Calculated properties

GFN1-xTB (tight binding) predicts that wurtzite indium arsenide (-1% isotropic strain within the (0001) plane) has a strain energy of 1.506 meV/atom and a ⟨σ∥⟩ (tension positive) of -0.865 GPa.
GGA-PBEsol predicts that a two-dimensional (2D) nanosheet of HfSnS₂Se₂ (-1% in-plane uniaxial strain perpendicular to the shortest lattice vector) has a strain energy of 0.810 meV/atom and a uniaxial stress (tension positive) of -0.618 N/m.
GGA-PBE predicts that Cd2SeSO8 (Pm) (+2% biaxial strain in the (001) plane, other dimensions held) has a strain energy of 3.470 meV/atom and a ⟨σ∥⟩ (tension positive) of 2.359 GPa.
PET-OMat-S (machine-learned potential) predicts that orthorhombic TiTaGeSi₃ (C222, orthorhombic) (-3% isotropic strain within the (010) plane) has a strain energy of 36.22 meV/atom and a ⟨σ∥⟩ (tension positive) of -13.65 GPa.
PET-MAD-S 1.6 (machine-learned potential) predicts that triclinic ScAlGa₆O₁₂ (P1, triclinic) (+1.5% isotropic strain within the (001) plane) has a strain energy of 4.601 meV/atom and a ⟨σ∥⟩ (tension positive) of 4.489 GPa.
GGA-PBEsol predicts that orthorhombic HfSnO₄ (Cmmm, orthorhombic) (+3% (001) biaxial strain, out-of-plane dimension fixed) has a strain energy of 26.01 meV/atom and a ⟨σ∥⟩ (tension positive) of 10.30 GPa.
GGA-PBEsol gives tetragonal SiGeO₄ (I4₁md, tetragonal) (+2% [001] uniaxial strain, lateral dimensions fixed) a strain energy of 6.481 meV/atom and a uniaxial stress (tension positive) of 11.66 GPa.
MEAM (force field) predicts that orthorhombic Mn₂Co₃Ni₃ (Pmm2, orthorhombic) ([100], [001] shear strain component = +2.25%) has a strain energy of 1.565 meV/atom and a stress in shear of 1.982 GPa.
PET-OMat-S (machine-learned potential) predicts that hexagonal MoP (molybdenum phosphide) (P6̄m2, hexagonal) (+1.2% isotropic strain within the (0001) plane) has a strain energy of 4.366 meV/atom and a ⟨σ∥⟩ (tension positive) of 4.051 GPa.
GFN1-xTB (tight binding) gives rhombohedral Sn₃Si₇ (R3m, rhombohedral) (+1.5% isotropic strain within the (0001) plane) a strain energy of 3.702 meV/atom and a ⟨σ∥⟩ (tension positive) of 1.627 GPa.
PET-OMAD-S (machine-learned potential) predicts that orthorhombic MgScGe₂ (Amm2, orthorhombic) (+0.8% isotropic strain within the (001) plane) has a strain energy of 1.244 meV/atom and a ⟨σ∥⟩ (tension positive) of 1.294 GPa.
GGA-PBEsol gives Na2Ge2Se5 (Cmcm) (-2.4% uniaxial strain along [010], other dimensions held) a strain energy of 1.691 meV/atom and a uniaxial stress (tension positive) of -0.653 GPa.
GFN1-xTB (tight binding) gives trigonal SnSi₅Ge₆ (P3m1, trigonal) (-1.5% isotropic strain within the (0001) plane) a strain energy of 5.200 meV/atom and a ⟨σ∥⟩ (tension positive) of -2.348 GPa.
PET-MAD-S 1.6 (machine-learned potential) gives rhombohedral Al₂PBi (R3̄m, rhombohedral) (-2.4% isotropic strain within the (0001) plane) a strain energy of 12.57 meV/atom and a ⟨σ∥⟩ (tension positive) of -4.184 GPa.
PET-OMat-S+D3(BJ) (machine-learned potential) predicts that rhombohedral Ga₄Se₃S (R3m, rhombohedral) (+0.8% isotropic strain within the (0001) plane) has a strain energy of 1.110 meV/atom and a ⟨σ∥⟩ (tension positive) of 0.915 GPa.
PET-MAD-S 1.6 (machine-learned potential) predicts that monoclinic Ta₂WCN₂ (Pm, monoclinic) (+2.4% isotropic strain within the (010) plane) has a strain energy of 24.87 meV/atom and a ⟨σ∥⟩ (tension positive) of 14.54 GPa.
SevenNet-l3i5 (machine-learned potential) predicts that rhombohedral TiSn₃S₈ (R3̄m, rhombohedral) (+0.75% isotropic strain within the (0001) plane) has a strain energy of 0.647 meV/atom and a ⟨σ∥⟩ (tension positive) of 0.576 GPa.
PW91 gives cubic CaCl₂ (calcium chloride) (Fm3̄m, cubic) ([110], [001] shear strain component = +3.38%) a strain energy of 0.488 meV/atom and a stress in shear of 0.178 GPa.
GGA-PBEsol predicts that tetragonal InLiO (P4/mmm, tetragonal) (+3% isotropic strain within the (110) plane) (remark: doubtful) has a strain energy of 9.727 meV/atom.
DFT-LDA predicts that orthorhombic Ga₄P₃As (Amm2, orthorhombic) (uniaxial strain ε = +2.25% along [100]) has a strain energy of 4.092 meV/atom and a uniaxial stress (tension positive) of 2.946 GPa.
r²SCAN gives wurtzite magnesium oxide (P6₃mc, hexagonal) (uniaxial strain ε = +0.8% along [0001]) a strain energy of 0.142 meV/atom and a uniaxial stress (tension positive) of 0.524 GPa.
Stillinger-Weber (force field) predicts that Cd3STe2 (Cm) (-2.4% biaxial strain in the (001) plane) has a strain energy of 10.09 meV/atom and a ⟨σ∥⟩ (tension positive) of -2.206 GPa.
rVV10 gives rhombohedral Sb₂SSeTe (R3m, rhombohedral) (+0.75% isotropic strain within the (0001) plane) a strain energy of 0.798 meV/atom and a ⟨σ∥⟩ (tension positive) of 0.591 GPa.
PET-MAD-S 1.6 (machine-learned potential) gives Nb3Sb (Pm-3n) (+2% uniaxial strain along [110], other dimensions held) a strain energy of 5.710 meV/atom and a uniaxial stress (tension positive) of 4.830 GPa.